DFT results

Task: estimate the Boltzmann transport at a constant relaxation time (r²SCAN's bands fitted to HSE06's, with spin-orbit coupling) result for Cs3NbSe2S2 [Fmm2].
Answer: conductivity mass with 10²¹ holes per cm³ at 600 K 17.3 mₑ, Seebeck coefficient with 10²¹ holes per cm³ at 600 K from the bands alone 164 μV/K, ratio of the best axis's peak power factor with electrons at 600 K to the worst axis's at that doping 1.5, ratio of the best axis's peak power factor with holes at 600 K to the worst axis's at that doping 1.6, complexity factor with 10²¹ electrons per cm³ at 600 K 1.1 and complexity factor with 10²¹ holes per cm³ at 600 K 0.1

Q: What does Boltzmann transport at a constant relaxation time (r²SCAN's bands fitted to HSE06's, with spin-orbit coupling) give for Tl2Pd3S4 [Fmmm]?
A: The conductivity mass with 10²¹ holes per cm³ at 600 K is 3.00 mₑ, the Seebeck coefficient with 10²¹ holes per cm³ at 600 K from the bands alone is 129 μV/K, the ratio of the best axis's peak power factor with electrons at 600 K to the worst axis's at that doping is 3.2, the ratio of the best axis's peak power factor with holes at 600 K to the worst axis's at that doping is 2.2, the complexity factor with 10²¹ electrons per cm³ at 600 K is 5.2 and the complexity factor with 10²¹ holes per cm³ at 600 K is 0.8.